With r2SCAN+rVV10, we obtain for the reaction In-O + HF → In-F + H-O of one molecule with one In-O bond in amorphous In2O3 (at one 2.08 Å bond picked for a low transition state, with the attacked In bonded to 5 O, and the leaving O to 3 In at angles of 118° and 119° to the bond, before the molecule comes) (remark: a learned potential made the glass) a Bader charge of the attacked In of 1.93 e and a Bader charge of the leaving O of -1.27 e. Calculations on the reaction In-O + H2O → In-OH + H-O of one molecule with one In-O bond in amorphous InGaZnO4 (at one 2.1 Å bond picked for a low product, with the attacked In bonded to 5 O, and the leaving O to 2 In and 2 Zn at angles of 101°, 119° and 128° to the bond, in the product) with r2SCAN+rVV10 (remark: a learned potential made the glass; other bonds change too; the molecule falls apart with no barrier; the attacked bond doesn't fully break) yield a Bader charge of the attacked In of 1.96 e, a Bader charge of the leaving O of -1.28 e, a Bader charge of the molecule's O of -1.34 e and a Bader charge of the transferred H of 0.63 e.